Simulation summary

Within DFT-r2SCAN, TaWN2 (tantalum tungsten nitride) (#187) ((0001)-plane biaxial strain: -3.6%) is found to have a density of states within about 0.2 eV of the Fermi level of 0.360 states/eV per atom, a mean Fermi velocity of 6.230 10⁵ m/s, an energy relative to the unstrained cell of 70.69 meV/atom and a mean in-plane stress, positive in tension of -31.97 GPa.

Within r2SCAN+rVV10, TiSe2 (R-3m) (+0.8% biaxial strain in the (0001) plane) (remark: doubtful: the average over energy may be far from the value at the Fermi level itself, and can even change the other way) is found to have a density of states within about 0.2 eV of the Fermi level of 0.208 states/eV per atom.

intermetallic NbW7 (#123) (P = 4 GPa) was studied in DFT-HSE06, where its density of states within about 0.2 eV of the Fermi level equals 0.309 states/eV per atom.

Fe2Ru4InGa (P4/mmm) was studied in DFT-r2SCAN, where its density of states within about 0.2 eV of the Fermi level equals 0.889 states/eV per atom, its spin polarisation near the Fermi level equals 55.26 % and its largest spin moment on one atom equals 3.160 μB.

Ti6Y2N (titanium yttrium nitride) (#164) (with the lattice vectors of Ti6In2N) was studied in DFT-r2SCAN (remark: doubtful: the average over energy may be far from the value at the Fermi level itself, and can even change the other way), where its density of states within about 0.2 eV of the Fermi level equals 0.949 states/eV per atom.

Within DFT (LDA), AlGaTe2 (P4/nmm) (remark: doubtful: the k-mesh, or the interpolation on it, may be too coarse) is found to have a density of states within about 0.2 eV of the Fermi level of 0.434 states/eV per atom.

orthorhombic SrCuO2 (P = 20 GPa) was studied in SG4, where its density of states within about 0.2 eV of the Fermi level equals 0.164 states/eV per atom.

Au2AgSb (gold silver antimonide) (#123) was studied in DFT-HSE06, where its density of states within about 0.2 eV of the Fermi level equals 0.303 states/eV per atom.

intermetallic Sr2InAg4Ga3 (#115) was studied in MS0, where its density of states within about 0.2 eV of the Fermi level equals 0.438 states/eV per atom.

Within MGGAC, intermetallic Fe4IrAl5 (#123) ((001)-plane biaxial strain: +0.8%) is found to have a density of states within about 0.2 eV of the Fermi level of 0.702 states/eV per atom, a spin polarisation near the Fermi level of -58.52 % and a largest spin moment on one atom of 2.302 μB.

Within DFT-r2SCAN, RuPdGe2Si2 (R-3m) is found to have a density of states within about 0.2 eV of the Fermi level of 0.384 states/eV per atom.

UCr4C4 (uranium chromium carbide) (#87) was studied in DFT-r2SCAN, where its density of states within about 0.2 eV of the Fermi level equals 0.967 states/eV per atom, its shear modulus (Hill average) equals 121.7 GPa, its Young's modulus (Hill average) equals 312.0 GPa, its elastic constant C11 equals 416.8 GPa, its elastic constant C12 equals 176.0 GPa and its elastic constant C13 equals 151.0 GPa.

Ca2Au2AsSb (#156) was studied in TM, where its density of states within about 0.2 eV of the Fermi level equals 0.057 states/eV per atom.

GeSe2 (P63/mmc) was studied in DFT (LDA), where its density of states within about 0.2 eV of the Fermi level equals 0.510 states/eV per atom.

intermetallic AuBi (#11) was studied in LDA (VWN), where its density of states within about 0.2 eV of the Fermi level equals 0.397 states/eV per atom and its mean Fermi velocity equals 10.09 10⁵ m/s.

Ba2SnAs2 (barium tin arsenide) (#71) was studied in DFT-HSE06, where its density of states within about 0.2 eV of the Fermi level equals 0.229 states/eV per atom.

Sn2InN (R3m) was studied in SG4, where its density of states within about 0.2 eV of the Fermi level equals 0.355 states/eV per atom and its mean Fermi velocity equals 8.782 10⁵ m/s.

Within DFT-PBEsol, intermetallic TiTa2Mo5 (#139) (under uniaxial strain of -1.6% in the [110] direction) is found to have a density of states within about 0.2 eV of the Fermi level of 0.738 states/eV per atom, an energy relative to the unstrained cell of 2.498 meV/atom and a uniaxial stress, positive in tension of -3.273 GPa.

intermetallic BaYAg4 (#216) (with the lattice vectors of BaYPt4) was studied in DFT (LDA), where its density of states within about 0.2 eV of the Fermi level equals 0.776 states/eV per atom.

Within DFT (LDA), Ba2PtCuSb2 (barium platinum copper antimonide) (#187) is found to have a density of states within about 0.2 eV of the Fermi level of 0.456 states/eV per atom.

Y2Pt4ZnGa3 (P-4m2) (-3.6% uniaxial strain along [110]) was studied in DFT-PBEsol, where its density of states within about 0.2 eV of the Fermi level equals 0.433 states/eV per atom, its energy relative to the unstrained cell equals 10.94 meV/atom and its uniaxial stress, positive in tension equals -5.673 GPa.

LaNiO2 (P4/mmm) (at 10 GPa) was studied in LAK, where its density of states within about 0.2 eV of the Fermi level equals 0.118 states/eV per atom, its spin polarisation near the Fermi level equals 59.04 % and its largest spin moment on one atom equals 0.995 μB.

Eu2STe (#123) was studied in DFT-r2SCAN, where its density of states within about 0.2 eV of the Fermi level equals 1.703 states/eV per atom, its mean Fermi velocity equals 0.443 10⁵ m/s, its spin polarisation near the Fermi level equals 99.03 % and its largest spin moment on one atom equals 6.551 μB.

Zr4Pt2NiPd (Pm) (+1.6% biaxial strain in the (001) plane, other dimensions held) was studied in DFT-HSE06, where its density of states within about 0.2 eV of the Fermi level equals 0.509 states/eV per atom, its energy relative to the unstrained cell equals 10.57 meV/atom and its mean in-plane stress, positive in tension equals 5.541 GPa.